Computed values

## bond-breaking step CHC* → C2* + H* on nitrogen-precovered ruthenium (0001), 5.9 N nm⁻², slab cell with a surface area of 1.02 nm²
harmonic transition-state theory on r²SCAN+rVV10//rev-vdW-DF2 results
remark: the same calculation in rev-vdW-DF2 missed its lab check on clean surfaces' barriers; the layer rearranges into a higher form than its reference, and a lower one may exist
log10 of the forward rate constant in s⁻¹ at 200 °C: -4.4
log10 of the forward rate constant in s⁻¹ at 300 °C: -1.2
log10 of the forward rate constant in s⁻¹ at 400 °C: 1.0
log10 of the site-normalized backward rate constant in s⁻¹ at unit coverages, 300 °C: 3.6

## surface reaction Ti(HI)(NH)I2_ads → Ti(NH)I2_ads + HI_ads at the N/Ti-terminated (100) surface of TiN
harmonic transition-state theory on rev-vdW-DF2 results
remark: this method missed its lab check on barriers
log10 of the forward rate constant in s⁻¹ at 200 °C: 11.9
log10 of the forward rate constant in s⁻¹ at 300 °C: 12.0
log10 of the forward rate constant in s⁻¹ at 400 °C: 12.0
log10 of the site-normalized backward rate constant in s⁻¹ at unit coverages, 300 °C: 12.2

## *Nb(CH3)2Cl2 → *Nb(CH3)Cl2 + *CH3 on the Si-terminated (10-12) facet of NbSi2
harmonic transition-state theory on rev-vdW-DF2 results
remark: this method missed its lab check on barriers; the surface itself rearranges; only an estimate, as no saddle converged
log10 of the forward rate constant in s⁻¹ at 200 °C: 12.5
log10 of the forward rate constant in s⁻¹ at 300 °C: 12.6
log10 of the forward rate constant in s⁻¹ at 400 °C: 12.6
log10 of the site-normalized backward rate constant in s⁻¹ at unit coverages, 300 °C: 2.9

## reaction Rh(chd)* → Rh* + chd* on Rh(211), chd: 1,3-cyclohexadiene
harmonic transition-state theory on rev-vdW-DF2 results
remark: this method missed its lab check on barriers
log10 of the forward rate constant in s⁻¹ at 200 °C: 4.9
log10 of the forward rate constant in s⁻¹ at 300 °C: 6.2
log10 of the forward rate constant in s⁻¹ at 400 °C: 7.1
log10 of the site-normalized backward rate constant in s⁻¹ at unit coverages, 300 °C: 5.9

## NiSi(111) surface reaction SiI2N(C(CH3)(NCH(CH3)2))(CH(CH3)2) → iPr-amd + SiI2 (Ni/Si termination, all species adsorbed), iPr-amd: N,N'-diisopropylacetamidinate
harmonic transition-state theory on rev-vdW-DF2 results
remark: this method missed its lab check on barriers; close to its periodic image, so may depend on the cell's size; further bonds break past the saddle
log10 of the forward rate constant in s⁻¹ at 200 °C: 4.4
log10 of the forward rate constant in s⁻¹ at 300 °C: 5.9
log10 of the forward rate constant in s⁻¹ at 400 °C: 7.0

## *Al(C2H5)2F → *Al(C2H5)F + *C2H5 on the Al-terminated (110) facet of Al3Ta
harmonic transition-state theory on RPBE//rev-vdW-DF2 results
log10 of the forward rate constant in s⁻¹ at 200 °C: 12.5
log10 of the forward rate constant in s⁻¹ at 300 °C: 12.5
log10 of the forward rate constant in s⁻¹ at 400 °C: 12.6
log10 of the site-normalized backward rate constant in s⁻¹ at unit coverages, 300 °C: 11.9
log10 of the fraction of gas-phase collisions with the surface that lead to reaction at 300 °C: -0.8

## surface reaction Al(CH3)ClF_ads → AlClF_ads + CH3_ads at the Al/Ir-terminated (110) surface of IrAl
harmonic transition-state theory on rev-vdW-DF2 results
remark: this method missed its lab check on barriers; an earlier saddle may be higher
log10 of the forward rate constant in s⁻¹ at 200 °C: 9.1
log10 of the forward rate constant in s⁻¹ at 300 °C: 9.8
log10 of the forward rate constant in s⁻¹ at 400 °C: 10.2
log10 of the site-normalized backward rate constant in s⁻¹ at unit coverages, 300 °C: 8.1
log10 of the fraction of gas-phase collisions with the surface that lead to reaction at 300 °C: 0.0

## decomposition of surface-bound SiCl2CH3 to surface-bound SiClCH3 and chlorine adatom on Co(0001)
harmonic transition-state theory on RPBE//rev-vdW-DF2 results
log10 of the forward rate constant in s⁻¹ at 200 °C: 11.5
log10 of the forward rate constant in s⁻¹ at 300 °C: 11.6
log10 of the forward rate constant in s⁻¹ at 400 °C: 11.7
log10 of the site-normalized backward rate constant in s⁻¹ at unit coverages, 300 °C: 7.8

## dissociation of adsorbed CH3OH into adsorbed CH2OH and H on the Co/Si-terminated CoSi2(110) surface
harmonic transition-state theory on r²SCAN+rVV10//rev-vdW-DF2 results
remark: the same calculation in rev-vdW-DF2 missed its lab check on barriers
log10 of the forward rate constant in s⁻¹ at 200 °C: 1.5
log10 of the forward rate constant in s⁻¹ at 300 °C: 3.3
log10 of the forward rate constant in s⁻¹ at 400 °C: 4.6
log10 of the site-normalized backward rate constant in s⁻¹ at unit coverages, 300 °C: 3.0
log10 of the fraction of gas-phase collisions with the surface that lead to reaction at 300 °C: -6.5

## dissociation of adsorbed CH3CHCHC(CH3)O into adsorbed CH3CCHC(CH3)O and H on the Al/Rh-terminated RhAl(110) surface
harmonic transition-state theory on optB88-vdW//rev-vdW-DF2 results
remark: the same calculation in rev-vdW-DF2 missed its lab check on barriers
log10 of the forward rate constant in s⁻¹ at 200 °C: 4.9
log10 of the forward rate constant in s⁻¹ at 300 °C: 6.4
log10 of the forward rate constant in s⁻¹ at 400 °C: 7.5
log10 of the site-normalized backward rate constant in s⁻¹ at unit coverages, 300 °C: 7.9
log10 of the fraction of gas-phase collisions with the surface that lead to reaction at 300 °C: 0.0

## bond-breaking step NH3* → NH2* + H* on fluorine-precovered molybdenum (110), 7.1 F nm⁻², slab cell with a surface area of 1.12 nm²
harmonic transition-state theory on RPBE//rev-vdW-DF2 results
remark: the barrier may be too high, as the path starts above the reactants' lowest state; the layer rearranges into a higher form than its reference, and a lower one may exist
log10 of the forward rate constant in s⁻¹ at 200 °C: 2.1
log10 of the forward rate constant in s⁻¹ at 300 °C: 4.0
log10 of the forward rate constant in s⁻¹ at 400 °C: 5.3
log10 of the site-normalized backward rate constant in s⁻¹ at unit coverages, 300 °C: 2.2

## CHCHCH* ⟶ CHCHC* + H* at the Ni-terminated (100) facet of δ-phase Ni2Si (lattice constants b < a < c)
harmonic transition-state theory on RPBE//rev-vdW-DF2 results
log10 of the forward rate constant in s⁻¹ at 200 °C: 6.0
log10 of the forward rate constant in s⁻¹ at 300 °C: 7.2
log10 of the forward rate constant in s⁻¹ at 400 °C: 8.2
log10 of the site-normalized backward rate constant in s⁻¹ at unit coverages, 300 °C: 8.9

## reaction Al(CH3CH(CH2)CH3)(acac)* → Al(acac)* + CH3CH(CH2)CH3* on Al-terminated RuAl(100), acac: acetylacetonate
harmonic transition-state theory on optB88-vdW//rev-vdW-DF2 results
remark: the same calculation in rev-vdW-DF2 missed its lab check on barriers
log10 of the forward rate constant in s⁻¹ at 200 °C: 1.1
log10 of the forward rate constant in s⁻¹ at 300 °C: 3.1
log10 of the forward rate constant in s⁻¹ at 400 °C: 4.5
log10 of the site-normalized backward rate constant in s⁻¹ at unit coverages, 300 °C: 8.2

## SiH3Cl* → SiH2Cl* + H* on Si-terminated tetragonal MoSi2(112) with 16.9 preadsorbed Si atoms/nm², slab cell with a surface area of 1.24 nm²
harmonic transition-state theory on r²SCAN+rVV10//rev-vdW-DF2 results
remark: the same calculation in rev-vdW-DF2 missed its lab check on clean surfaces' barriers; the surface itself rearranges; the layer rearranges into a lower form than its reference; the layer has a lower arrangement that the search missed; counts from the reactant's rearranged layer
log10 of the forward rate constant in s⁻¹ at 200 °C: 7.8
log10 of the forward rate constant in s⁻¹ at 300 °C: 8.5
log10 of the forward rate constant in s⁻¹ at 400 °C: 9.0
log10 of the site-normalized backward rate constant in s⁻¹ at unit coverages, 300 °C: -3.3

## conversion of adsorbed Mo(NH)Cl4 to adsorbed Mo(HCl)NCl3 on Mo/N-terminated β-Mo2N(001)
harmonic transition-state theory on optB88-vdW//rev-vdW-DF2 results
remark: the same calculation in rev-vdW-DF2 missed its lab check on barriers; no saddle was found on the path
log10 of the forward rate constant in s⁻¹ at 200 °C: -1.0
log10 of the forward rate constant in s⁻¹ at 300 °C: 1.9
log10 of the forward rate constant in s⁻¹ at 400 °C: 3.9

## reaction chain-C6* → CCCCC* + C* on Al/Sc-terminated Al3Sc(111), chain-C6: a chain of bare carbon atoms
harmonic transition-state theory on r²SCAN+rVV10//rev-vdW-DF2 results
remark: the same calculation in rev-vdW-DF2 missed its lab check on barriers; the surface itself rearranges
log10 of the forward rate constant in s⁻¹ at 200 °C: -2.2
log10 of the forward rate constant in s⁻¹ at 300 °C: 0.4
log10 of the forward rate constant in s⁻¹ at 400 °C: 2.2

## elementary step HN(CH3)2* → N(CH3)2* + H* on the Si-terminated (011) surface of MnP-type RhSi (axes b < a < c)
harmonic transition-state theory on optB88-vdW//rev-vdW-DF2 results
remark: the same calculation in rev-vdW-DF2 missed its lab check on barriers
log10 of the forward rate constant in s⁻¹ at 200 °C: 5.7
log10 of the forward rate constant in s⁻¹ at 300 °C: 7.0
log10 of the forward rate constant in s⁻¹ at 400 °C: 7.9
log10 of the site-normalized backward rate constant in s⁻¹ at unit coverages, 300 °C: 6.1
log10 of the fraction of gas-phase collisions with the surface that lead to reaction at 300 °C: 0.0

## the reaction NCH2CH2N* → NCH2CHN* + H* on Al/Ni-terminated NiAl(110)
harmonic transition-state theory on optB88-vdW//rev-vdW-DF2 results
remark: the same calculation in rev-vdW-DF2 missed its lab check on barriers
log10 of the forward rate constant in s⁻¹ at 200 °C: 4.2
log10 of the forward rate constant in s⁻¹ at 300 °C: 5.7
log10 of the forward rate constant in s⁻¹ at 400 °C: 6.9
log10 of the site-normalized backward rate constant in s⁻¹ at unit coverages, 300 °C: 8.0

## the reaction AlFI2* → AlI2* + F* on Al-terminated Al3Ti(110)
harmonic transition-state theory on optB88-vdW//rev-vdW-DF2 results
remark: the same calculation in rev-vdW-DF2 missed its lab check on barriers
log10 of the forward rate constant in s⁻¹ at 200 °C: 7.5
log10 of the forward rate constant in s⁻¹ at 300 °C: 8.4
log10 of the forward rate constant in s⁻¹ at 400 °C: 9.1
log10 of the site-normalized backward rate constant in s⁻¹ at unit coverages, 300 °C: 11.2
log10 of the fraction of gas-phase collisions with the surface that lead to reaction at 300 °C: 0.0

## dissociation of adsorbed SiHF into adsorbed SiF and H on the Si/Ti-terminated Ti5Si3(0001) surface
harmonic transition-state theory on RPBE//rev-vdW-DF2 results
remark: the program warned about an electronic state; the barrier may be too low, as DFT didn't follow the whole path
log10 of the forward rate constant in s⁻¹ at 200 °C: 4.6
log10 of the forward rate constant in s⁻¹ at 300 °C: 6.1
log10 of the forward rate constant in s⁻¹ at 400 °C: 7.1

## reaction Ir(EtCp)(cod)* → Ir(cyclo[CCH2CH2CHCHCH2CH2CH])(EtCp)* + H* on Ir(211), cod: 1,5-cyclooctadiene
harmonic transition-state theory on optB88-vdW//rev-vdW-DF2 results
remark: the same calculation in rev-vdW-DF2 missed its lab check on barriers
log10 of the forward rate constant in s⁻¹ at 200 °C: 11.4
log10 of the forward rate constant in s⁻¹ at 300 °C: 11.8
log10 of the forward rate constant in s⁻¹ at 400 °C: 12.1
log10 of the site-normalized backward rate constant in s⁻¹ at unit coverages, 300 °C: -2.5
log10 of the fraction of gas-phase collisions with the surface that lead to reaction at 300 °C: 0.0

## surface step H2O* + I* → HI* + OH* on γ-TiAl(110) terminated by Al
harmonic transition-state theory on rev-vdW-DF2 results
remark: this method missed its lab check on barriers; a lower minimum lies just before the saddle
log10 of the forward rate constant in site⁻¹ s⁻¹ at 200 °C and unit coverages: 6.9
log10 of the forward rate constant in site⁻¹ s⁻¹ at 300 °C and unit coverages: 7.6
log10 of the forward rate constant in site⁻¹ s⁻¹ at 400 °C and unit coverages: 8.2

## surface reaction SiN(CH3)2* → N(CH3)2* + Si* on the Si-terminated Mo5Si3(110) surface
harmonic transition-state theory on r²SCAN+rVV10//rev-vdW-DF2 results
remark: the same calculation in rev-vdW-DF2 missed its lab check on barriers
log10 of the forward rate constant in s⁻¹ at 200 °C: -0.8
log10 of the forward rate constant in s⁻¹ at 300 °C: 1.4
log10 of the forward rate constant in s⁻¹ at 400 °C: 2.9
log10 of the site-normalized backward rate constant in s⁻¹ at unit coverages, 300 °C: 3.2

## the reaction SiCl2N(C(CH3)(NCH3))(CH3)* → SiClN(C(CH3)(NCH3))(CH3)* + Cl* on Sc/Si-terminated ScSi(010) (axes c < a < b)
harmonic transition-state theory on rev-vdW-DF2 results
remark: this method missed its lab check on barriers
log10 of the forward rate constant in s⁻¹ at 200 °C: 10.8
log10 of the forward rate constant in s⁻¹ at 300 °C: 11.1
log10 of the forward rate constant in s⁻¹ at 400 °C: 11.3